Computed values

Task: estimate the HSE06 result for interstitial Rh in α-Al2O3 [R-3c] (charge 0, spin 1/2, about C1 symmetry, nucleus: Al with 5 O at 1.80 to 1.98 Å, 2.42 Å from the atom with the most spin) (remark: the isotropic part lacks core polarization).
Answer: smallest-magnitude principal value of the ²⁷Al hyperfine tensor -19.4 MHz, intermediate-magnitude principal value of the ²⁷Al hyperfine tensor -20.5 MHz and largest-magnitude principal value of the ²⁷Al hyperfine tensor -21.5 MHz

Task: estimate the HSE06 result for the S_{N}-Sc_{Al} associate in wurtzite aluminium nitride (charge 0, spin 1/2, about Cs symmetry, nucleus: Al with 4 N at 1.85 to 1.95 Å, 2.81 Å from the atom with the most spin) (remark: rough, as it's sensitive to the k-mesh; the isotropic part lacks core polarization).
Answer: smallest-magnitude principal value of the ²⁷Al hyperfine tensor 5.70 MHz, intermediate-magnitude principal value of the ²⁷Al hyperfine tensor 6.44 MHz and largest-magnitude principal value of the ²⁷Al hyperfine tensor 7.86 MHz